Calculated properties

Ag2BiSbSe4 (P2/m); rev-vdW-DF2; bulk modulus: 59 GPa
NaAsS2 (R-3m); LDA (remark: doubtful); harmonic mean of the directional hole effective masses: 0.846 m₀